Calculated properties

| compound | symmetry | method | calculated smallest direct gap [eV] |
|---|---|---|---|
| Li2Al2Se3Te | Pm | HSE06+D3(BJ) | 1.537 |